formula	space group	functional	energy of formation [eV/atom]	measured
CoAl3O6	R3	r2SCAN+U	-2.83	-
strontium pernitride	#139	DFT-r2SCAN	-0.65	-
PtPd2Rb2	#166	DFT-r2SCAN	-0.09	-
Pd4Nd8Ba3NaO20	#79	DFT-r2SCAN	-2.75	-
Al4GeO18As4	#1	DFT-r2SCAN	-2.11	-
Ga5In3Cd4S16	#81	r2SCAN+rVV10	-0.81	-
Pd2YSr	#123	DFT-r2SCAN	-0.73	-
AlRu2Si2	#123	DFT-r2SCAN	-0.67	-
Na9N3Cl8	#12	DFT-r2SCAN	-1.68	-
ZrNBr	R-3m	r2SCAN+D4	-1.95	-
Ga5CoTb	#123	DFT-r2SCAN	-0.46	-
AlTaO4	I41md	DFT-r2SCAN	-3.17	-
Pb7Ge2Te10	#166	DFT-r2SCAN	-0.31	-
ZnRb2O2	#72	DFT-r2SCAN	-1.42	-
Ni2RaSi2	#63	r2SCAN+rVV10	-0.52	-
Pb2Pt2Ac	#129	DFT-r2SCAN	-0.69	-
AlNi6Nb	#225	DFT-r2SCAN	-0.33	-
Ti2Cd2O	P-3m1	DFT-r2SCAN	-1.10	-
Mo3Nb2O13Cl2	#6	r2SCAN+rVV10	-2.24	-
Ta9O25As	#82	DFT-r2SCAN	-2.93	-
Föppl-structure dilithium peroxide	-	DFT-r2SCAN	-1.53	formation enthalpy = -634.3 kJ/mol (298.15 K)
MgGeBr4	#166	rev-vdW-DF2	-1.06	-
TiRh3H	Pm-3m	r2SCAN+rVV10	-0.58	-
Na3YBr6	P-31c	r2SCAN+rVV10	-1.92	-
VOsB4	P63/mmc	DFT-r2SCAN	-0.22	-
rubidium germanium triiodide	#33	r2SCAN+rVV10	-0.88	-
In2NiHo	#63	DFT-r2SCAN	-0.53	-
Rh2ThP2	#129	DFT-PBEsol	-1.23	-
Th2La	#191	DFT-PBE	0.17	-
sodium lanthanum disulfide	#10	DFT-PBEsol	-1.85	-
cubic antiperovskite Ca3GeO	-	DFT-r2SCAN	-1.74	-
Al3Ba	#166	DFT-r2SCAN	-0.21	-